First-principles data

compound  space group  method  remark  maximum zone-center phonon frequency (no LO-TO splitting) [cm^-1]
TiSnS4  C2/m  LDA  without LO-TO splitting  353